First-principles data

formula	case	method	remark	core-level N 1s binding energy (from the vacuum level of the adsorbate-free surface, calibrated to one measured line) [eV]
OH-terminated m-HfO2(001) (7.6 bridging OH nm⁻²)	N atom (in C11H24HfN3; bonded to 2 C and Hf, and to Hf of the surface) of reacted HfCp(NMe2)3 (turned into C11H24HfN3 (with H from the slab, on Hf and O)), coverage 0.95 per nm²	PBEsol ΔSCF on r2SCAN+rVV10 geometries	its lab check passed, but had no case like this; other products may be lower	403.47